PBE0-D3(BJ)//ωB97X-D3(BJ) run on gaseous HfF4(NMe3), name: tetrafluoro(trimethylamine)hafnium (remark: not checked against measurements; the ion is at best metastable; a dipole-bound anion wouldn't show in this basis) finished: adiabatic electron affinity = -0.40 eV
transition-state theory on rev-vdW-DF2//r2SCAN+rVV10 run on clean ruthenium (0001) surface, reaction HfCp(NMe2)3 → C11H22HfN3* + H* (by C-H scission; HfCp(NMe2)3 = (cyclopentadienyl)tris(dimethylamido)hafnium) at a full inhibitor layer of 3-hexyne (bound by hexyne → C6H9* + ½ H2; 3.2 per nm²), less one molecule per cell,, 10 Pa gas pressure, 1.57 nm² cell (remark: not checked against measurements; with estimated vibrations) finished: Arrhenius activation energy for reaction from the adsorbed state (250 °C) = 0.93 eV, lg(k/s⁻¹) for the reaction starting from the adsorbed state, 250 °C = -0.6, log10 of the back-reaction rate constant in s⁻¹ at 250 °C = 9.0, decadic logarithm of the reaction probability per incident molecule at 250 °C = -14.5
r2SCAN meta-GGA run on Rh (rhodium) (Fm3̄m), freestanding 0.88 nm thick membrane with (111) surface orientation, made, 4 monolayers (remark: its moments are unsure) finished: density of states at the Fermi level = 1.46 states/(eV atom)
transition-state theory on HSE06-D3(BJ)//r2SCAN+rVV10 run on a-SiO₂ slab with 4.1 surface OH per nm², tris(acetylacetonato)ruthenium adsorbed on a full inhibitor layer of bis(dimethylamino)dimethylsilane (bound by SiMe2(NMe2)2 + H* → SiC4H12N* + C2H7N; 2.1 per nm²), less one molecule per cell,, 10 Pa gas pressure, 1.45 nm² cell (remark: not checked against measurements; one patch of a glass that a learned potential made; the reference layer relaxed to a lower form; the slab has a lower form; with estimated vibrations) finished: log₁₀ of the equilibrium fractional surface coverage of the undissociated molecule at 250 °C, reactions excluded = -3.5
HSE06 on r2SCAN+rVV10 geometries run on 2H-MoSe2 (P63/mmc) with Ta on 4.17% of the Mo sites (6.7×10²⁰ cm⁻³), bulk layered crystal, periodic array of neutral dopants, at the undoped r2SCAN+rVV10 lattice, no spin-orbit coupling (remark: not checked against measurements; the sampled k-points may miss some valleys) finished: depth of the Fermi level below the VBM = 0.275 eV, εc − εF = 1.602 eV
r2SCAN meta-GGA run on one excess Ca atom in organosilicate low-k dielectric (SiCOH) with 1/4 of bridges as CH₂, q = 0, average of the lowest-energy sites of the cells (remark: the glass is a bond-switching model) finished: net atomic charge of Ca from Bader analysis = 1.62 e, net spin magnetization = 0 μB
rev-vdW-DF2 run on Al(N(CH₃)₂)2Cl adsorbed on the Al/Ni-terminated NiAl(110) surface finished: change in zero-point vibrational energy (ZPVE) upon adsorption = 0.05 eV, adsorbate net charge from Bader charge analysis = -0.33 e, ΔWF on adsorption, 0.94 nm² per adsorbate = -0.57 eV, highest harmonic wavenumber of the adsorbate = 3005 1/cm
r2SCAN ΔSCF on r2SCAN+rVV10 geometries run on bare Si(100), with buckled dimers (p(2×2)), Si atom (bonded to 2 F, and to 2 Si of the surface) of intact adsorbed SiF2, coverage 0.85 per nm² (remark: not checked against measurements) finished: Si 2p3/2 core-level shift with respect to Si bound to 2 F atoms in gaseous SiF₂ = -3.64 eV, initial-state contribution to the Si 2p3/2 core-level shift relative to Si bonded to 2 F in gas-phase SiF₂ = 0.26 eV, final-state contribution to the Si 2p3/2 core-level shift relative to Si bonded to 2 F in gas-phase SiF₂ = -3.90 eV
RPBE ΔSCF on r2SCAN+rVV10 geometries run on adsorbate-free CoSi₂(111) cut to expose an intact Si-Co-Si sandwich layer, surface Si atom (bonded to 2 Co, and to 2 Cl and Ta of the adsorbate; 0.9 Å above the adsorbate-free surface's top heavy atom) beside reacted TaCl5 (split into Cl3Ta (on Co and Si), Cl (on Si) and Cl (on Co and Si)), coverage = 0.91/nm2 (remark: its lab check passed, but had no case like this; other products may be lower) finished: Si 2p3/2 binding energy (referenced to the Fermi level, calibrated to one measured line) = 100.22 eV, binding energy offset of the silicon 2p3/2 photoemission peak from the substrate's own peak = 0.72 eV
LC-ωPBE-D3(BJ)/SMD//B3LYP-D4 run on aqueous oxidation of the Si-Si bond of SiF-Si across the dimer of a nine-atom cage cut from Si(100) and capped with H (a cluster model of silicon) by H2O2, reactants plus 3 explicit H2O, etchant conc. 1 M, multistep oxidative route (remark: this method missed its lab check; the change with temperature is unreliable) finished: log10 of the Eyring rate constant per bond (s⁻¹) at 80 °C and 1 M etchant = -4.4
one-shot HSE06 on r2SCAN+rVV10 orbitals and geometries run on free-standing (100) nanosheet of β-Ga₂O₃ (C2/m) containing 4 layers of cations, pristine surface, indexed using lattice parameters 12.2, 3.0 and 5.8 Å (remark: not checked against measurements) finished: specific surface energy (mean of both faces) = 0.5 J m-2, energy relative to the bulk β (C2/m) phase = 147.1 meV per cation
CCSD(T)//ωB97X-D3(BJ) run on gas-phase ion-pair formation e⁻ + CrCp → Cr⁺ + Cp⁻ + e⁻ (remark: not checked against measurements) finished: minimum energy thermochemically required for the reaction at 0 K = 7.60 eV